First-principles data

* BaBS3 [P1]: r2SCAN+rVV10 rate of change of the band gap with pressure -111 meV/GPa, calculated V(dE_g/dV) 3.26 eV, calculated logarithmic volume derivative of the minimum direct bandgap 2.89 eV, bulk modulus −V(∂P/∂V) 29.4 GPa
* BaMoN3 [C2/m]: r²SCAN density of states effective mass for electrons 5.6 m_e, CB effective density of states at 300 K 3.3e+20 cm⁻³, energy separation to the next conduction band 0.99 eV, effective mass (holes) 2.1 m_e, hole density-of-states effective mass 2.9 m_e, Nv at 300 K 1.2e+20 cm⁻³
* Ba2CuCr2F14 [C2/c]: r2SCAN+U magnitude of the Cu quadrupole coupling constant 85.3 MHz, position of the highest-frequency peak in the copper NQR spectrum 45.9 MHz, EFG tensor eigenvalue Vzz for Cr -8.58 ×10²¹ V/m², (Vxx − Vyy)/Vzz at the Cr site 0.16, magnitude of the Cr quadrupole coupling constant 31.1 MHz, position of the highest-frequency peak in the chromium NQR spectrum 15.6 MHz
* Cs2LiRhBr6 [P-3m1]: r2SCAN+rVV10 nearest-neighbour Rh–Br distance 2.51 Å, nearest-neighbour Li–Br distance 2.67 Å, nearest-neighbour Cs–Br distance 3.72 Å
* SrCeN2 [R-3m]: r²SCAN elastic tensor component C11 232 GPa, elastic tensor component C12 96.1 GPa, elastic tensor component C13 65.0 GPa, elastic tensor component C33 209 GPa, elastic tensor component C44 55.1 GPa, elastic tensor component C14 -11.2 GPa
* LuTiF6 [Immm]: r2SCAN+U electron effective mass m* 4.40 m_e
* Na2HfI6 [R-3]: HSE06 calculated smallest valence-to-conduction band separation at the same k-point 3.12 eV, calculated Eg (with SOC) 2.73 eV, calculated lowest direct energy gap with spin–orbit effects 2.77 eV
* VNiZn [I4mm]: r²SCAN net magnetic moment μ 0.00 μB/atom
* KCoB4O6F3 [P2_1/c]: r2SCAN+U net magnetic moment μ 0.20 μB/atom
* La2Ag3Ga [Pmm2]: r²SCAN reflectance (λ = 450 nm) 48 %, reflectance (λ = 550 nm) 60 %, reflectance (λ = 633 nm) 61 %, reflectance (λ = 650 nm) 61 %
* TaWN [P4/nmm]: r²SCAN ΔHf -0.83 eV/atom
* CdTcO4 [C2/c]: r²SCAN E above hull 11 meV atom⁻¹, cohesion energy 4.58 eV/atom, ρ_calc 6.20 g/cc
* Mg2FeSbO6 [R3]: r2SCAN+U compression modulus 179 GPa
* Sr3ZrTi2O9 [C2/m]: HSE06 calculated band-gap energy 3.56 eV
* RbCu2TaTe4 [Ama2]: r2SCAN+rVV10 elastic tensor component C11 47.5 GPa, elastic tensor component C12 9.6 GPa, elastic tensor component C13 13.3 GPa, elastic tensor component C22 33.2 GPa, elastic tensor component C23 17.6 GPa, elastic tensor component C33 57.6 GPa
* La2Ni3GaSn4 [P-4m2]: r²SCAN nearest-neighbour Ni–Sn distance 2.51 Å, nearest-neighbour Ga–Sn distance 2.68 Å, nearest-neighbour La–Sn distance 3.37 Å
* Y3GeO2 [Immm]: r²SCAN nearest-neighbour Y–O distance 2.39 Å, nearest-neighbour Y–Ge distance 2.72 Å
* Li3Cr3GeO8 [R-3m]: r2SCAN+U magnitude of the Cr quadrupole coupling constant 5.30 MHz, position of the highest-frequency peak in the chromium NQR spectrum 2.76 MHz, EFG tensor eigenvalue Vzz for Ge 2.07 ×10²¹ V/m², (Vxx − Vyy)/Vzz at the Ge site 0.04, magnitude of the Ge quadrupole coupling constant 9.80 MHz, position of the highest-frequency peak in the germanium NQR spectrum 1.63 MHz
* ternary skutterudite Rh2Ge3Se3: r2SCAN+SOC SOC-induced valence-band spin splitting 0.00 meV, spin-splitting parameter α of the valence band 0.00 eV Å, spin-orbit-induced spin splitting in the conduction band 0.00 meV, conduction band spin splitting parameter αc 0.00 eV Å
* HfAuZn [P-62m]: r²SCAN ρ × λ (worst axis) 742 ×10⁻¹⁶ Ω m²
* SrCo3Si7 [R-3c]: r²SCAN nearest-neighbour Co–Si distance 2.32 Å, nearest-neighbour Sr–Co distance 2.99 Å
* BaYAgS3 [P21/m]: r2SCAN+rVV10 EFG tensor eigenvalue Vzz for Ag 3.21 ×10²¹ V/m², (Vxx − Vyy)/Vzz at the Ag site 0.00, EFG tensor eigenvalue Vzz for Ba 2.86 ×10²¹ V/m², (Vxx − Vyy)/Vzz at the Ba site 0.99, magnitude of the Ba quadrupole coupling constant 16.3 MHz, position of the highest-frequency peak in the barium NQR spectrum 9.41 MHz
* Ba2TmMoO6 [I4/mmm]: r2SCAN+U electron effective mass in the ab plane 1.2 m_e, electron effective mass along [001] 0.60 m_e
* ScMg2Ag [I4/mmm]: r²SCAN absorption cross section per unit volume of a small sphere in water from 400 to 700 nm 22 μm²/μm³, absorption cross section per unit volume of a small sphere in water from 700 to 1350 nm 5.6 μm²/μm³